Task: estimate the HSE06-D3(BJ) on r2SCAN+rVV10 geometries result for a parallel bilayer of InSe sliding from AbbA BccB to AbbA CaaC stacking (at -1% biaxial strain, sites lettered from the bottom, anions in capitals) (remark: not checked against measurements).
Answer: change in the electrostatic potential jump, upper minus lower vacuum 6.9 mV and magnitude of ΔP_2D/2 on switching (out-of-plane dipole per unit area) 0.030 pC/m

Task: estimate the LDA on r2SCAN geometries result for the (111) ESF in boron phosphide in #216.
Answer: electron potential-energy step across the fault, towards the cation face -0.099 eV

Q: What does rev-vdW-DF2 give for the reaction acac* + NH3* → Hacac* + NH2* on Ni(111) (Hacac: acetylacetone (enol), acac: acetylacetonate)?
A: The r(N···H) of the scissile bond in the transition structure is 1.49 angstrom, the O-H bond length in the transition state (forming bond) is 1.10 angstrom, the transition-state imaginary-mode wavenumber with immobile slab atoms, sign dropped is 370 1/cm, the q<sub>Bader</sub>(ads) at the TS is -0.92 e and the ΔZPE‡ (forward) is -0.14 eV.

Q: What does LAK on r2SCAN geometries give for a Ga atom (bonded to 4 O; to 5 O without the defect; 2.37 Å from the defect) at an O vacancy holding one H (charge +1; as H on metal; the missing O was bonded to 1 Ga and 3 Zn; nearest metals Zn at 1.5 Å, Zn at 2.1 Å, Zn at 2.1 Å, Ga at 2.4 Å and Zn at 3.4 Å) in amorphous Ga-Zn oxide (Ga:Zn = 1:5) (remark: such values missed their lab check; a learned potential made the glass)?
A: The quadrupole interaction constant C_Q of the ⁷¹Ga nucleus is -10.2 MHz.

Task: estimate the transition-state theory on r2SCAN+rVV10 result for the reaction [C4H9S]* + MoOCl4 → Cl* + [C4H9S]MoOCl3 at a full inhibitor layer of butanethiol (bound by BuSH → C4H9S* + ½ H2; 5.6 per nm²) on TiN(100) (clean surface) (in-plane cell area 1.78 nm², pressure of the gas 10 Pa) (remark: not checked against measurements; from a constrained structure, not a true saddle; in the adsorbed product the ligand only bridges to the surface; other bonds change too; the products lie above the transition state; the reference layer relaxed to a lower form; the top may be a constrained point on the way into the layer; with estimated vibrations).
Answer: common logarithm of the rate coefficient for the reverse process (per second) at 400 °C 5.3

Task: estimate the DFT (LDA) result for lanthanum-doped tetragonal HfO<sub>2</sub> (P42/nmc), 6.25% of cation sites, with O vacancies on 1.56% (compensating) plus 1.56% (uncompensated) of O sites (stress-free, Hf<sub>30</sub>La<sub>2</sub>O<sub>62</sub> SQS supercell, one configuration) (remark: not checked against measurements; the tetragonal cell is distorted, and is tetragonal only on average).
Answer: pseudocubic lattice parameter, shortest axis 5.061 angstrom, intermediate-length cell edge in the pseudocubic setting 5.064 angstrom and largest of the three pseudocubic cell lengths 5.091 angstrom

Q: What does RPBE give for a single Ta adatom on clean TaC(100) (remark: the same calculation in r2SCAN+rVV10 missed its lab check on metal adatoms)?
A: The E<sub>b</sub> of the adatom relative to the free atom (negative = bound) is -4.655 eV.

Task: estimate the DD-PBE0 result for the nitrogen-on-oxygen substitutional defect in amorphous indium-gallium-zinc oxide (In:Ga:Zn molar ratio of 1:3:2) (O site originally coordinated by two Ga (1.82, 1.88 Å) and one Zn (1.94 Å), Fermi level at the CBM, referenced to ½N<sub>2</sub> and ½O<sub>2</sub>) (remark: a learned potential made the glass; not checked against measurements, and a related check on crystals missed; a single hole may be bound too weakly; one site in one model).
Answer: energy required to form the defect in charge state 0 4.67 eV

Task: estimate the RPBE-D3//r2SCAN+rVV10 result for ZrCp(NMe2)3 adsorbed on Si(111), with one CH3 on each top Si atom (coverage 0.87 × 10¹⁴ cm⁻², molecular state) (remark: not checked against measurements).
Answer: ΔE<sub>ads</sub> (negative means binding) -0.56 eV

Task: estimate the r2SCAN+rVV10//rev-vdW-DF2 result for the Ru(10-11) surface reaction Cp + O → cyclo[CCHCHCHCH] + OH (all species adsorbed) (remark: the same calculation in rev-vdW-DF2 missed its lab check).
Answer: barrier height from the separately adsorbed reactants 1.55 eV

Q: What does transition-state theory on HSE06-D3(BJ)//r2SCAN+rVV10 give for the reaction OH* + iPrOH → OiPr* + H2O (iPrOH = isopropanol) on amorphous Al2O3 with 7.2 OH per nm² (1.11 nm² cell, gas at 10 Pa) (remark: r2SCAN+rVV10 missed its lab check on sticking probabilities; one patch of a glass that a learned potential made; the slab has a lower form)?
A: The log10 of the site-normalised net rate (s⁻¹) at 150 °C, parallel reactions not considered is 1.1, the log10 of the site-normalised net rate (s⁻¹) at 250 °C, parallel reactions not considered is 0.9, the log10 of the site-normalised net rate (s⁻¹) at 350 °C, parallel reactions not considered is 0.7 and the log10 of the site-normalised net rate (s⁻¹) at 450 °C, parallel reactions not considered is 0.5.

Q: What does DFT-PBEsol give for randomly placed Pd atoms on Si sites in Pd2Si in P-62m (3.2 per 100 lattice sites, or 10% of the Si sites) (remark: many defects may have changed form on relaxing)?
A: The d<sub>min</sub>(Si–Si) is 3.05 angstrom, the minimum Si–Pd nearest-neighbor distance is 2.28 angstrom and the d<sub>min</sub>(Pd–Pd) is 2.53 angstrom.

Task: estimate the HSE06-D3(BJ)//r2SCAN+rVV10 result for the reaction O-H* + hexyne → O-(hexyne·H)* (hexyne = 3-hexyne) on beta-Si<sub>3</sub>N<sub>4</sub> (0001) with 6.0 OH and 6.0 NH groups per nm² (simulation cell cross-section 1.50 nm²) (remark: not checked against measurements; the slab has a lower form).
Answer: reaction energy to the adsorbed products relative to the separated reactants (annealed surface) -1.54 eV

Q: What does PBE0-D3(BJ)//ωB97X-D3(BJ) give for the gas-phase dissociative ionization e⁻ + Mo(NtBu)2Br → Mo(NtBu)Br + NtBu⁺ (rearranged) + 2 e⁻ (remark: not checked against measurements)?
A: The 0 K thermochemical threshold energy is 10.21 eV.

Task: estimate the r2SCAN+rVV10 result for Ca/Zr co-substituted wurtzite AlN with cation-site fractions of 16.7% Ca and 16.7% Zr ((0001) film, in-plane biaxial strain +2%, a single quasi-random Al<sub>32</sub>Ca<sub>8</sub>Zr<sub>8</sub>N<sub>48</sub> configuration).
Answer: average Born dynamical charge of Al transverse to the c axis 2.65 e, mean Born dynamical charge of Al along [0001] or [001] (c axis) 2.77 e, average Born dynamical charge of Ca transverse to the c axis 2.14 e, mean Born dynamical charge of Ca along [0001] or [001] (c axis) 2.26 e, average Born dynamical charge of Zr transverse to the c axis 3.76 e and mean Born dynamical charge of Zr along [0001] or [001] (c axis) 4.15 e

Task: estimate the r2SCAN + harmonic transition-state theory result for a dangling bond of N3≡Ga• type near the Si<sub>3</sub>N<sub>4</sub> interface with both polar faces of Al<sub>0.25</sub>Ga<sub>0.75</sub>N (0.6 Å into the Al0.25Ga0.75N from interface 1, the metal face, (0001), of Al0.25Ga0.75N against Si3N4, total charge 0, reaction: Ga• + H2O → Ga-OH + H) (remark: one path at one site in one model; the bonds that change differ from those named; a higher saddle may be missing; the products have a lower arrangement; only H's modes are counted; no tunnelling; not checked against measurements).
Answer: k<sub>H</sub>/k<sub>D</sub> for the reverse reaction at 125 °C 1.7 and k<sub>H</sub>/k<sub>D</sub> for the reverse reaction at 400 °C 1.6

Q: What does r2SCAN+rVV10 give for Si-doped t-HfO<sub>2</sub> (P42/nmc, 9.38% Si on cation sites) (stress-free, Hf<sub>29</sub>Si<sub>3</sub>O<sub>64</sub> SQS supercell, one configuration) (remark: this method missed its lab check; the polar phase is strongly distorted; the tetragonal cell is distorted, and is tetragonal only on average)?
A: The ΔE relative to the polar Pca2_1 phase is -50.1 meV per formula unit.

Q: What does rev-vdW-DF2 give for Cu<sub>4</sub>O<sub>3</sub> in #70 (remark: not checked against measurements; open d shells are described poorly without a U)?
A: The heat of formation at 298 K from solid copper and O<sub>2</sub> gas at 1 bar, with harmonic phonons is -0.574 eV per atom.

Q: What does harmonic transition-state theory on RPBE//rev-vdW-DF2 give for the reaction SiCl3OCH(CH3)2* → CH3CH(CH3)O* + SiCl3* on Si-terminated C49-TiSi2(021) (axes a < c < b) (remark: a lower path, on which other bonds change too, may exist)?
A: The log10 of the reverse rate constant in s⁻¹ at 300 °C, per site at unit coverages is -7.2 and the log10 of the reaction probability per incident gas molecule at 300 °C is -24.4.

Task: estimate the DFT-PBEsol result for a C<sub>B</sub> center in cubic boron arsenide (q = +1).
Answer: isotropic on-site force constant of C 15.8 eV/Å²

Q: What does transition-state theory on r2SCAN+rVV10 give for the reaction Si-C + HF → Si-F + H-C of one molecule with one Si-C bond in non-crystalline SiCN hydrogenated to 39 at.% H (cell formula Si<sub>36</sub>N<sub>22</sub>C<sub>28</sub>H<sub>54</sub>) (one bond selected for low E<sub>TS</sub>, r = 1.92 Å, θ(Si–C–X) = 93°/102°/146°, nearest neighbors of attacked Si: 2 N and 2 C, of leaving C: 1 H and 3 Si) (remark: not checked against measurements; the glass is a bond-switching model; may be several orders of magnitude too high; no tunnelling or back reaction)?
A: The log10(k/s⁻¹) at 25 °C, with the molecule already next to the bond is 4.3 and the log10 of the reaction rate per bond in s⁻¹ at 25 °C, in equilibrium with the gas at 1 bar is 3.6.

Q: What does r2SCAN+rVV10//rev-vdW-DF2 give for CH4 adsorbed on Ir(211) (remark: the same calculation in rev-vdW-DF2 missed its lab check on binding energies)?
A: The ΔG<sub>ads</sub> (harmonic approximation, 200 °C, 10 Pa) is 0.54 eV, the ΔG<sub>ads</sub> (harmonic approximation, 300 °C, 10 Pa) is 0.72 eV and the ΔG<sub>ads</sub> (harmonic approximation, 400 °C, 10 Pa) is 0.90 eV.

Q: What does DFT (LDA) give for gadolinium-doped AlN, hexagonal BN-like polymorph with planarity enforced, 25% cation-site doping (stress-free, Al<sub>36</sub>Gd<sub>12</sub>N<sub>48</sub> SQS supercell, one configuration) (remark: not checked against measurements)?
A: The relative energy (wurtzite phase = 0) is 234.1 meV per formula unit.

Task: estimate the LAK on r2SCAN geometries result for an O atom (neighbours Ga at 1.88 Å (which has 5 O), Ga at 1.90 Å (5 O), Ga at 1.95 Å (5 O); H at 2.21 Å; 2.21 Å from the defect) at interstitial H (charge 0; as H on metal; nearest metals Ga at 1.8 Å, Ga at 2.5 Å, Ga at 2.5 Å, Ga at 2.8 Å and Ga at 3.0 Å) in Ga<sub>2</sub>O<sub>3</sub> in the amorphous phase (remark: a learned potential made the glass; this form is never the stable one in HSE06).
Answer: ¹⁷O isotropic hfcc -49.7 MHz, principal value of A(¹⁷O) with the smallest magnitude -38.1 MHz, ¹⁷O hyperfine principal value (intermediate in magnitude) -38.3 MHz and ¹⁷O hyperfine principal value (largest in magnitude) -72.8 MHz

Q: What does r2SCAN+rVV10 give for α-PbO2-type TiO2 with 2 Sr for Ti and 2 O vacancies in 8 formula units (lowest arrangement found, stress-free, space group P1) (remark: not checked against measurements; the α-PbO2-type cell is probably only metastable; the α-PbO2-type cell is partly reconstructed; the α-PbO2-type cell's phonons weren't tested)?
A: The lattice constant along the shortest axis is 4.677 angstrom, the second-longest unit-cell edge is 5.171 angstrom, the longest unit-cell edge is 5.859 angstrom, the volume per formula unit is 35.23 Å3 and the maximum deviation of the atoms from their ideal crystallographic positions is 1.05 angstrom.

Task: estimate the r2SCAN-D4//ωB97X-D3(BJ) result for an intermediate of the gas-phase ligand exchange MoCp(CO)2(NO) + AlH3 → MoH(CO)2(NO) + AlH2Cp (singlet, both breaking and forming bonds present) (remark: not checked against measurements).
Answer: relative enthalpy ΔH at 298 K (isolated reactants taken as zero) -44.6 kJ/mol

Q: What does r2SCAN+rVV10 give for monoclinic (P21/c) ZrO2 with Be on 3.12% of the cation sites and compensating vacancies on 1.56% of the O sites (clamped to the polar phase's (001) plane at 0% biaxial strain, in its own lowest orientation, one quasi-random Zr31BeO63 cell) (remark: not checked against measurements)?
A: The pseudocubic lattice parameter, shortest axis is 5.077 angstrom, the intermediate-length cell edge in the pseudocubic setting is 5.270 angstrom and the largest of the three pseudocubic cell lengths is 5.278 angstrom.

Task: estimate the RPBE//rev-vdW-DF2 result for an adlayer of IrCp on Si-terminated IrSi(011) (axes b < a < c) (1.57 nm² cell) (remark: not checked against measurements).
Answer: average formation energy per adsorbed species at 0.6 per square nanometre, referred to solid iridium and the gases CH<sub>4</sub> and H<sub>2</sub> 5.71 eV, average formation energy per adsorbed species at 1.3 per square nanometre, referred to solid iridium and the gases CH<sub>4</sub> and H<sub>2</sub> 5.76 eV, average formation energy per adsorbed species at 1.9 per square nanometre, referred to solid iridium and the gases CH<sub>4</sub> and H<sub>2</sub> 5.78 eV, average formation energy per adsorbed species at 2.5 per square nanometre, referred to solid iridium and the gases CH<sub>4</sub> and H<sub>2</sub> 5.82 eV, average formation energy per adsorbed species at 3.2 per square nanometre, referred to solid iridium and the gases CH<sub>4</sub> and H<sub>2</sub> 6.43 eV and average formation energy per adsorbed species at 3.8 per square nanometre, referred to solid iridium and the gases CH<sub>4</sub> and H<sub>2</sub> 6.96 eV

Q: What does a collision-limit estimate on CCSD(T)//PBE0-D3(BJ) give for the gas-phase reaction Sb(OH) → Sb + OH (remark: not checked against measurements)?
A: The maximum possible log10 k∞ at 200 °C, k∞ in s⁻¹ is -16.5, the maximum possible log10 k∞ at 300 °C, k∞ in s⁻¹ is -11.0 and the maximum possible log10 k∞ at 400 °C, k∞ in s⁻¹ is -7.1.

Task: estimate the B2GP-PLYP-D3(BJ)//ωB97X-D3(BJ) result for the gas-phase dissociative ionization e⁻ + 1,4-C6H4(NH2)2 → C6H7N2 (SMILES [NH]c1ccc(N)cc1) + H⁺ + 2 e⁻ (parent molecule: 1,4-diaminobenzene) (remark: this method's mean absolute error is over its lab check's limit; spin-contaminated).
Answer: 0 K thermochemical threshold energy 17.32 eV

Q: What does DFT-r2SCAN give for an O atom (bonded to 1 In and 3 Zn; to 1 In and 2 Zn without the defect; 3.93 Å from the defect) at an O vacancy (charge +2; the missing O was bonded to 1 In, 1 Ga and 2 Zn; nearest metals Zn at 2.0 Å, Ga at 2.1 Å, Zn at 2.1 Å, In at 2.9 Å and Zn at 3.1 Å) in amorphous InGaZnO4 of low density (4.75 g/cm³) (remark: not checked against measurements; a learned potential made the glass; without the cell's charged background, about 0.2 eV higher per unit of positive charge; with the core hole its sign may differ)?
A: The initial-state contribution to the O 1s binding energy shift from the average over O atoms in the defect-free film is -0.45 eV and the initial-state contribution to the O 1s binding energy shift, referenced to the same atom with no defect present is 0.31 eV.

Q: What does HSE06 + Boltzmann transport with a constant mean free path give for Li<sub>2</sub>Pd<sub>3</sub>B in #212 (structure optimized with r2SCAN) (remark: not checked against measurements)?
A: The transverse orbital magnetoresistance Δρ/ρ at Bλ = 100 T nm (averaged over three axes) is 3.1 %, the transverse orbital magnetoresistance Δρ/ρ at Bλ = 1000 T nm (averaged over three axes) is 100 %, the orbital magnetoresistance with field parallel to current (average of three axes, B times mean free path = 100 T nm) is 1.2 % and the orbital magnetoresistance with field parallel to current (average of three axes, B times mean free path = 1000 T nm) is 16 %.